Calculated properties

Formula; Symmetry; Theory; Remark; Formation enthalpy [eV atom⁻¹]; observed
MgZnSb2O7; C2, no. 5; r2SCAN; -; -1.70; -
half-Heusler ZrRuTe; -; HSE06; -; -0.97; -
SnMgSe2; P63mc, no. 186; HSE06; doubtful: it includes the strain energy of another functional's geometry; -0.81; -
NaSrGaF6; P312, no. 149; LDA; -; -3.32; -
Mg4AsPN6; Cm, no. 8; PET-OMAD-S (machine-learned potential); -; -0.80; -
Na2Li2SnO4; C2/m, no. 12; RPA@r²SCAN; -; -1.98; -
BaSr3Cd4In4; Pm, no. 6; PBEsol; -; -0.44; -
CaMgTe2; R-3m; LDA; -; -1.26; -
ScPdCoGa; F-43m, no. 216; PBEsol; not the ground state; -0.62; -
Hg2Pb2AsP2Sb; C2, no. 5; PET-MAD-S 1.6 (machine-learned potential); -; 0.15; -
copper gallium diselenide (CuGaSe2); P42/m, no. 84; PBEsol; -; -0.29; CuGaSe2 (I-42d): formation enthalpy -316.6 kJ/mol
TiW2; P-3m1; r²SCAN+rVV10; -; -0.06; -
RbKBaSrI6; R3, no. 146; MS-PBEl; -; -1.78; -
LaPt; P63/mmc, no. 194; MACE-MPA-0 (machine-learned potential); -; -1.13; LaPt (Cmcm): formation enthalpy -1.03 eV/atom (298 K, high temperature calorimetry)
HfTiNbIn; P4mm, no. 99; r²SCAN+SOC; -; -0.19; -
Ga3BN2P2; P-4m2, no. 115; PBEsol; -; -0.34; -